[TASK] nitrogen vacancy (V_N) in the vicinity of the Si3N4/GaN(1-100) interface, 1.6-Å depth into GaN relative to interface 2, bonded to 4 Ga atoms (remark: one site in one model; one charge is only metastable; the same calculation in HSE06 missed its lab check): defect transition level (-1/-2) above E_V of GaN = 3.85 eV
[HSE06 hybrid DFT] N vacancy decorated with 2 H atoms in the interfacial region of SiO2 on the polar faces of GaN, 1.3 Å from the SiO2/Ga-face GaN(0001) interface (interface 1), on the GaN side (remark: one site in one model; the passivant doesn't stay bonded at the defect; the defect moves or rebonds away from this site; includes a wider rearrangement of the stack; its depth differs with its charge; this method missed its lab check): defect transition level (+5/+1) above E_V of GaN = 1.35 eV